DFT results

| Formula | Symmetry | measured | Functional | E_f [eV atom⁻¹] |
|---|---|---|---|---|
| tetragonal AgInS4Zn2 | #82 | - | HSE | -0.75 |
| hexagonal tantalum diboride | - | formation enthalpy = -209.2 kJ/mol (hexagonal, 298 K) | r²SCAN | -0.68 |
| tetragonal AsSiTe2Ti2 | #115 | - | r²SCAN+rVV10 | -0.72 |
| orthorhombic MgO6Pt3 | #65 | - | r²SCAN+U | -1.22 |
| cubic La3OZr | #221 | - | r²SCAN+rVV10 | -1.17 |
| Li5Ca3Zn2 | P4/mbm | - | r²SCAN | -0.09 |
| AgNO3 | R3m | AgNO3 (Pbca): formation enthalpy = -124.39 kJ/mol (298.15 K) | r²SCANh | -0.27 |
| W5Mo3 | P4/mmm | - | r²SCAN | -0.01 |